We ran hybrid DFT (HSE06) on an O_3≡Si• defect near the SiO2/Si(001) interface (model 2) (2.6 Å from interface 1 on the amorphous SiO2 side) (remark: one site in one model; one charge is only metastable; this method missed its lab check) and found that its 0/-1 CTL with respect to the VBM of Si is 1.50 eV, its E_C − E_t (0/-1, Si) is -0.37 eV, its E(0/-1) − E_V, with E_V of amorphous SiO2 is 5.26 eV and its (0/-1) charge transition level below the CBM of amorphous SiO2 is 2.21 eV.
When N vacancy close to the Si(001)/Si4O5N2 interface (1.7 Å from interface 1 in a-Si4O5N2, coordinated by 3 Si) is calculated with HISS (remark: one site in one model; a metastable level in HSE06; a lower state of another sort isn't counted; not converged with the cell's size; the same calculation in HSE06 missed its lab check), the 0/-1 CTL with respect to the VBM of Si is 0.39 eV.
When an O vacancy near an interface of the HfO2/SiO2/Si(001) stack (2.7 Å into the amorphous SiO2 from interface 2, the first interface of SiO2 with HfO2, at a site bonded to 2 Si) is calculated with TASK (remark: one site in one model; one charge is only metastable; not converged with the cell's size; the same calculation in HSE06 missed its lab check), the +2/0 CTL with respect to the VBM of Si is -0.29 eV.